| crystal | space group | system | theory | remark | result |
|---|---|---|---|---|---|
| K3YCl6 | No. 148 | I-on-Cl substitution (I_Cl), 1 in 18 | SCAN+rVV10 | doubtful: it includes the strain energy of another functional's geometry | energy of substitution 1.05 eV |
| BaAu4As2 | No. 12 | (010) surface plane, 13.2 Å film | DFT (PBEsol) | doubtful: this method may have relaxed the cell to another structure than the given one | surface formation energy 0.78 J/m^2 |
| Li8N2Te | I41md | Br substituting for Te, 1 in 4 | DFT-LDA | doubtful | net spin magnetic moment per cell 0.000 Bohr magnetons; maximum local spin moment 0.000 Bohr magnetons |
| FeCo3Ni8 | No. 162 | - | DFT (PBEsol) | - | shear sound speed (polycrystalline) 3.423 km s⁻¹; θ_D from elastic constants 520.5 K |
| ordered Cd0.2Zn0.8S0.4Se0.6 | No. 160 | (11-20) surface plane, 7.9 Å film | hybrid DFT (HSE06) | - | calculated E_g (direct) 2.909 eV |
| Zr2MnRh | P4/mmm | (110) surface, 11.3 Å film | DFT (PBEsol) | - | calculated VBM–CBM gap 0.00 eV |
| ScHf5C6 | - | (010) slab, about 10 Å thick ({110} on the underlying cubic axes) | hybrid DFT (HSE06) | - | density of states within about 0.2 eV of the Fermi energy 0.272 states/eV per atom |
| CdRhF6 | No. 148 | - | DFT (r2SCAN) | - | maximum local spin moment 0.645 Bohr magnetons |
| VCo2Ni3 | Cm | - | DFT (PBEsol) | doubtful | total magnetic moment per atom 0.36 μB/atom |
| Rb2PdPtO4 | Pm | neutral Rb vacancy (next to 6 O and 3 Pt), 32-atom cell, from the pure elements | SevenNet-l3i5 (machine-learned potential) | - | defect formation energy 3.02 eV |
| Y2BiTe | No. 166 | S-on-Te substitution (S_Te), 1 in 7 | r2SCAN+rVV10 | - | density of states within about 0.4 eV of the Fermi energy 0.371 states/eV per atom |
| Co4Zn | No. 87 | (101) surface plane, 8.9 Å film | DFT (PBEsol) | - | surface formation energy 2.76 J/m^2 |
| MoRu2Ni | - | (100) slab, about 8 Å thick ({11-20} on the underlying hexagonal axes) | DFT (PBEsol) | - | density of states within about 0.2 eV of the Fermi energy 1.234 states/eV per atom |
| Ti2CrIr | No. 225 | - | r2SCAN+rVV10 | - | density of states within about 0.4 eV of the Fermi energy 0.636 states/eV per atom; spin polarization ratio near the Fermi energy -73.82 %; maximum local spin moment 1.705 Bohr magnetons |
| KBaTa2O6 | I4/mmm | C substituting for O, 1 in 18 | DFT (r2SCAN) | - | density of states within about 0.4 eV of the Fermi energy 0.115 states/eV per atom |
| Ta3Sn | No. 223 | - | DFT (r2SCAN) | - | density of states within about 0.4 eV of the Fermi energy 0.958 states/eV per atom |
| V2CS2 | No. 164 | neutral S-on-C antisite (S_C), 35-atom cell | rVV10 | - | density of states within about 0.4 eV of the Fermi energy 0.502 states/eV per atom |
| ordered W0.5Mo0.5 | No. 67 | (010) surface plane, 6.7 Å film | DFT (PBEsol) | - | surface formation energy 3.42 J/m^2 |
| ScCo4Sb2 | No. 136 | (100) surface plane, 7.3 Å film | DFT (r2SCAN) | - | average nearest-neighbor distance 2.402 Å; film thickness (nucleus to nucleus) 7.237 Å; minimum distance between any two atoms 2.281 Å |
| L1₂-ordered Pt3Ag | - | vanadium-on-Ag substitution, 1 in 8 | HISS | - | density of states within about 0.4 eV of the Fermi energy 0.644 states/eV per atom |
| NaLiTe | No. 62 | (010) surface plane, 4.6 Å film | rSCAN | - | ionisation energy 4.53 eV |
| Mn3PtS8 | No. 166 | two-dimensional crystal, 2 layers | hybrid DFT (HSE06) | - | maximum local spin moment 3.474 Bohr magnetons |
| NiAu5 | No. 12 | (100) surface plane, 4.4 Å film | hybrid DFT (HSE06) | - | calculated VBM–CBM gap 0.00 eV |
| ZrIrSn | No. 190 | Ga-on-Sn substitution (Ga_Sn), 1 in 12 | DFT (r2SCAN) | - | density of states within about 0.4 eV of the Fermi energy 0.341 states/eV per atom |